Simulation summary

We ran PET-OMAD-S (machine-learned potential) on ordered Cd0.8Zn0.2S0.2Te0.8 (#160) and found that its formation energy per atom is -0.4 eV/atom. When VFe4AlSi2 (R-3m) is calculated with PBEsol, the formation energy per atom is -0.6 eV/atom. We ran r2SCAN on potassium aluminate (#33) and found that its formation energy per atom is -2.8 eV/atom. Experimentally, KAlO2 (Pbca) has a formation enthalpy of -1141 kJ/mol (298 K). When NaCaLuH6 (#174) is calculated with PET-OMat-S (machine-learned potential), the formation energy per atom is -0.5 eV/atom. When Pb4SnTe5 (#71) is calculated with PBEsol, the formation energy per atom is -0.4 eV/atom. When Sn2ZrS4Te2 (#156) is calculated with r2SCAN+rVV10, the formation energy per atom is -0.8 eV/atom. When copper monosulfide (#216) is calculated with PBEsol, the formation energy per atom is -0.2 eV/atom. In experiments on CuS (P63/mmc), the formation enthalpy is -53.1 kJ/mol (298 K). We ran LDA on K2OsO2Cl4 (I4/mmm) and found that its formation energy per atom is -1.5 eV/atom. We ran PET-OMAD-S+D3(BJ) (machine-learned potential) on GaAsS4 (#82) (remark: doubtful: it relaxed to a cell whose proportions differ from the given one's by over 8%) and found that its formation energy per atom is -0.3 eV/atom. We ran PBEsol on GaB2Sb3 (#156) and found that its formation energy per atom is 0.3 eV/atom. We ran MS-B86bl on C9Si (R3m) (remark: doubtful: it includes the strain energy of another functional's geometry) and found that its formation energy per atom is 0.3 eV/atom. We ran r2SCAN on Ir2PdGa3 (#123) and found that its formation energy per atom is -0.5 eV/atom.